Crystal  Space group  Functional  Remark  Formation energy from the elements [eV atom⁻¹]
Y3PdAg2  P4/mmm, no. 123  DFT (PBEsol)  -  -0.52
SbNbO4  Cmc21, no. 36  optB86b-vdW  doubtful: it includes the strain energy of another functional's geometry  -2.18